1. Cd2SO (P-4m2): HSE06 (remark: doubtful: it includes the strain energy of another functional's geometry) energy relative to the composition-weighted average of CdS and CdO in their F-43m forms 63.47 meV atom⁻¹